Simulation summary

| Compound | Symmetry | Theory | Result |
|---|---|---|---|
| Y5Cu2 | C2/c, No. 15 | DFT-r2SCAN | atomic volume 26.7 A^3/atom |
| SrFe(TeO3)2 | C2/c, No. 15 | r2SCAN+U | formation energy relative to the convex hull 172 meV/atom; ρ 4.48 g cm⁻³; formation energy per atom including spin-orbit coupling -1.625 eV/atom |